orthorhombic LaIn (Pmma) by r2SCAN meta-GGA → optical reflectivity R at 450 nm 59 %, optical reflectivity R at 550 nm 60 %, optical reflectivity R at 633 nm 59 %, optical reflectivity R at 650 nm 59 %
Ba3Al2SnGe (Imm2) by r2SCAN meta-GGA → optical reflectivity R at 450 nm 45 %, optical reflectivity R at 550 nm 43 %, optical reflectivity R at 633 nm 41 %, optical reflectivity R at 650 nm 42 %
tetragonal Pt<sub>2</sub>AuIn<sub>2</sub> (P4/mbm) by r2SCAN meta-GGA → optical reflectivity R at 450 nm 54 %, optical reflectivity R at 550 nm 62 %, optical reflectivity R at 633 nm 61 %, optical reflectivity R at 650 nm 62 %
tetragonal Ta<sub>2</sub>NbB<sub>2</sub> (P4/mbm) by r2SCAN meta-GGA → optical reflectivity R at 450 nm 51 %, optical reflectivity R at 550 nm 51 %, optical reflectivity R at 633 nm 54 %, optical reflectivity R at 650 nm 54 %
orthorhombic Rh<sub>8</sub>Zn<sub>5</sub>B<sub>4</sub> (Cmmm) by r2SCAN meta-GGA → optical reflectivity R at 450 nm 44 %, optical reflectivity R at 550 nm 49 %, optical reflectivity R at 633 nm 51 %, optical reflectivity R at 650 nm 52 %
monoclinic Ca<sub>2</sub>Rh<sub>2</sub>Sn (C2/c) by r2SCAN meta-GGA → optical reflectivity R at 450 nm 53 %, optical reflectivity R at 550 nm 53 %, optical reflectivity R at 633 nm 53 %, optical reflectivity R at 650 nm 53 %
Sr2In3Sn (Cm) by r2SCAN meta-GGA → optical reflectivity R at 450 nm 60 %, optical reflectivity R at 550 nm 62 %, optical reflectivity R at 633 nm 55 %, optical reflectivity R at 650 nm 53 %
orthorhombic FeRh<sub>2</sub>Pt (Pmm2) by r2SCAN meta-GGA → optical reflectivity R at 450 nm 72 %, optical reflectivity R at 550 nm 72 %, optical reflectivity R at 633 nm 73 %, optical reflectivity R at 650 nm 73 %
TiPt3Zn2 (P-3m1) by r2SCAN meta-GGA → optical reflectivity R at 450 nm 41 %, optical reflectivity R at 550 nm 47 %, optical reflectivity R at 633 nm 54 %, optical reflectivity R at 650 nm 55 %
cubic AgCo<sub>5</sub>S<sub>8</sub> (F-43m) by r2SCAN meta-GGA → optical reflectivity R at 450 nm 40 %, optical reflectivity R at 550 nm 42 %, optical reflectivity R at 633 nm 41 %, optical reflectivity R at 650 nm 41 %
tetragonal Ti<sub>2</sub>Ru<sub>3</sub>Al (P4/mmm) by r2SCAN meta-GGA → optical reflectivity R at 450 nm 59 %, optical reflectivity R at 550 nm 55 %, optical reflectivity R at 633 nm 52 %, optical reflectivity R at 650 nm 52 %
tetragonal Ca<sub>2</sub>AgAu<sub>3</sub>Ga<sub>4</sub> (P-4m2) by r2SCAN meta-GGA → optical reflectivity R at 450 nm 65 %, optical reflectivity R at 550 nm 74 %, optical reflectivity R at 633 nm 69 %, optical reflectivity R at 650 nm 68 %
hexagonal CaNi<sub>2</sub>Si (P6<sub>3</sub>/mmc) by r2SCAN meta-GGA → optical reflectivity R at 450 nm 51 %, optical reflectivity R at 550 nm 43 %, optical reflectivity R at 633 nm 51 %, optical reflectivity R at 650 nm 53 %
orthorhombic KTh<sub>2</sub>Se<sub>6</sub> (Immm) by r²SCAN+rVV10 → optical reflectivity R at 450 nm 23 %, optical reflectivity R at 550 nm 29 %, optical reflectivity R at 633 nm 34 %, optical reflectivity R at 650 nm 34 %
tetragonal Sr<sub>2</sub>Zn<sub>7</sub>In (P-4m2) by r2SCAN meta-GGA → optical reflectivity R at 450 nm 55 %, optical reflectivity R at 550 nm 71 %, optical reflectivity R at 633 nm 67 %, optical reflectivity R at 650 nm 67 %
tetragonal Sr<sub>2</sub>Pd<sub>3</sub>AuGa<sub>4</sub> (P-4m2) by r2SCAN meta-GGA → optical reflectivity R at 450 nm 64 %, optical reflectivity R at 550 nm 72 %, optical reflectivity R at 633 nm 73 %, optical reflectivity R at 650 nm 75 %